We ran LDA on Ba2S2SrTe (space group Cm) (remark: doubtful: it includes the strain energy of another functional's geometry) and found that its enthalpy of mixing ΔH_mix from the P-3m1 end members Ba2SrS3 and Ba2SrTe3 is 50.80 meV/atom.